DFT results

| formula | space group | system | method | remark | result | measured |
|---|---|---|---|---|---|---|
| SrGa6 | P4/nbm | (101) surface, 4.8 Å film | HISS | doubtful: it includes the strain energy of another functional's geometry | surface energy γ 0.67 J m-2 | - |
| ordered PbSe₀.₇₅Te₀.₂₅ (100) | Imm2, no. 44 | 12.4 Å film | GGA-PBEsol | - | surface energy γ 0.17 J m-2 | - |
| K2BC3N3 | Fdd2 | (010) surface, 6.6 Å film | r2SCAN+rVV10 | - | ionisation energy 3.92 eV | - |
| GeSi₅ | P6̄m2, no. 187 | neutral Si-on-Ge antisite, 48-atom cell, Si-rich | HSE06 | - | formation enthalpy 0.12 eV | - |
| AgCu (112̄0) | R3̄m, no. 166 | 5.5 Å film | vdW-DF-cx | - | surface energy γ 1.63 J m-2 | - |
| NbW₄Mo₅ | P4/mmm, no. 123 | - | PET-MAD-S 1.6 (machine-learned potential) | - | mean atomic volume 16.1 A^3/atom | - |
| Ta₅Cr (100) | C2/m, no. 12 | 9.7 Å film | GGA-PBEsol | - | work function 4.01 eV | - |
| Pb₂RuBiO₆ | P2₁/c, no. 14 | - | GGA-PBEsol | not the ground state | bulk modulus K 115 GPa | - |
| Au₄InSi | P1̄, no. 2 | - | GGA-PBEsol | - | lowest optical phonon frequency at Γ (imaginary shown as negative) 23.59 cm^-1 | - |
| IrPt3Si4 | Pm | - | PET-OMat-S (machine-learned potential) | - | bulk modulus K 188 GPa | - |
| TaMoS₃Se | P3̄m1, no. 164 | neutral vacant S site (site 1 of 3), 36-atom cell, from the pure elements | rVV10 | - | formation enthalpy 3.30 eV | - |
| Co₂HfSi₂ | I4/mmm, no. 139 | Ir replacing Hf, 11.1% Ir | HSE06 | - | average DOS within approximately ±0.4 eV of the Fermi level 0.297 states/eV per atom | - |
| BaAl₂Sn₂ | I4/mmm, no. 139 | - | GGA-PBEsol | - | ΔEf -0.32 eV atom⁻¹ | - |
| Sn5Ge2Si5 | Pm | Bi substituting for Sn (next to 1 Ge and 3 Sn), 1 in 10 | BEEF-vdW | - | average DOS within approximately ±0.4 eV of the Fermi level 0.191 states/eV per atom | - |
| Zr₃Sn (001) | Cmcm, no. 63 | 5.1 Å film | r²SCAN | - | calculated Eg 0.00 eV | bulk Zr3Sn (A15, Pm-3n): band gap 0 eV (a metal, no gap) |
| Sc₂RuCo (110) | Fm3̄m, no. 225 | 4.4 Å film | r²SCAN | - | average DOS within approximately ±0.2 eV of the Fermi level 0.790 states/eV per atom; spin polarisation near the Fermi level -35.26 %; largest local magnetic moment (spin contribution) 1.571 μB | - |
| Ba₂SrS₃ (101̄0) | P3̄m1, no. 164 | 15.2 Å film | HSE06 | - | surface energy γ 0.94 J m-2 | - |
| CeNiZn | P6̄2m, no. 189 | neutral vacant Ni site (9-fold site), 27-atom cell, from the pure elements | HSE06 | doubtful: it includes the strain energy of another functional's geometry | formation enthalpy 1.37 eV | - |
| Zr6MoAg | C2/m | (100) surface, 7.0 Å film | r²SCAN | - | surface energy γ 1.66 J m-2 | - |
| In4Se3S | - | neutral Se vacancy (site 3 of 6) in a sheet, 32-atom cell, from the pure elements | r²SCAN | - | formation enthalpy 2.49 eV | - |
| Mg₃PdZn | - | (110)-oriented slab, about 9 Å thick (on the ordered crystal's own axes) | r²SCAN | - | work function 3.53 eV | - |
| MgMn₂O₈ | - | Re replacing Mn in a sheet, 1 in 6 | HISS | doubtful | electron affinity (EA) 6.52 eV | - |
| GaSeS | P1, no. 1 | - | r²SCAN | - | G_VRH 16.80 GPa; VRH Young's modulus 41.38 GPa; Poisson's ratio (Voigt–Reuss–Hill average) 0.231 | - |
| Cd₃STe₂ (112̄0) | P3m1, no. 156 | 4.4 Å film | HSE06 | - | calculated direct band gap 2.854 eV | - |
| ScZnVO₄ | Imma, no. 74 | - | HSE06 | - | largest local magnetic moment (spin contribution) 1.837 μB | - |
| CaYAgIn | F4̄3m, no. 216 | neutral Y-on-Ca antisite, 32-atom cell, from the pure elements | r²SCAN | - | formation enthalpy -0.26 eV | - |
| NaRhSe2 | R-3m | - | GGA-PBEsol | without LO-TO splitting | maximum zone-center phonon frequency (no LO-TO splitting) 240 cm^-1 | - |
| SrRhF6 | R-3m | (11-20) surface, 3.6 Å film | PBEsol+SOC | - | ionisation energy 7.07 eV | - |
| ScHfN₂ (110) | P4/mmm, no. 123 | 11.2 Å film | PET-OMat-S (machine-learned potential) | - | surface energy γ 1.22 J m-2 | - |
| L12 Ni3Fe | Pm-3m | Ta substituting for Ni, 1 in 24 | r²SCAN | - | average DOS within approximately ±0.4 eV of the Fermi level 0.654 states/eV per atom; spin polarisation near the Fermi level -57.87 %; largest local magnetic moment (spin contribution) 3.204 μB | - |
| MgScCuZn | F-43m | - | LDA | - | average DOS within approximately ±0.2 eV of the Fermi level 0.547 states/eV per atom; mean magnitude of the group velocity on the Fermi surface 5.244 10⁵ m/s | - |
| HfGe₂ (0001) | P6₂22, no. 180 | 21.0 Å film | r2SCAN+SOC | - | work function 3.77 eV | - |